{"formula": "Hf₂CO₂", "sg": "No. 166", "case": "compare: mixture", "xc": "BEEF-vdW", "DFT formation energy E_form (BEEF-vdW) [eV atom⁻¹]": -2.274, "σ(ΔEf) over the BEEF-vdW ensemble [eV atom⁻¹]": 0.206, "spread of ΔE = E − E(competing-phase mixture) [meV/atom]": 51, "share of ensemble functionals that energetically favor it over the mixture of competing phases [%]": 0.0}
{"formula": "Cs2TlInTe4", "sg": "I-42m", "xc": "r²SCAN+rVV10", "ΔHf [eV atom⁻¹]": -0.81}
{"formula": "CaLuCuS₃", "sg": "No. 160", "xc": "HSEsol", "calculated Eg (direct) [eV]": 2.80, "crystal density [g/cm3]": 5.12, "energy relative to competing phases [meV/atom]": 37}
{"formula": "RbPO₃", "sg": "No. 36", "xc": "HSE06", "calculated Eg (direct) [eV]": 6.57, "crystal density [g/cm3]": 2.98, "energy relative to competing phases [meV/atom]": 10}
{"formula": "Ba₃MnTc₂O₉", "sg": "No. 166", "xc": "r²SCAN+U", "net magnetic moment μ [μB per atom]": 0.00}
{"formula": "Ca₂Pt₉B₅", "sg": "No. 156", "xc": "r²SCAN", "net magnetic moment μ [μB per atom]": 0.00}
{"formula": "NeK3Sb", "sg": "Pm-3m", "xc": "r²SCAN", "ΔHf [eV atom⁻¹]": -0.23}
{"formula": "Cs₂CuP", "sg": "No. 63", "xc": "PBE", "net magnetic moment μ [μB per atom]": 0.00}
{"formula": "CrAsS₄", "sg": "No. 13", "xc": "PBE", "highest magnetic moment on any atom [μB]": 2.16, "magnetic polarization J [T]": 0.00, "energy of the lowest non-ferromagnetic order relative to the ferromagnetic state [meV per magnetic atom]": -64}
{"formula": "Mn₅Ge₃O₁₂", "sg": "No. 146", "xc": "r²SCAN+rVV10", "net magnetic moment μ [μB per atom]": 0.00}
{"formula": "WIrSi", "sg": "No. 62", "xc": "r²SCAN", "ΔHf [eV atom⁻¹]": -0.39}
{"formula": "Mn₆P₂Se₃", "sg": "No. 160", "xc": "r²SCAN", "cell volume per atom [Å^3/atom]": 18.2}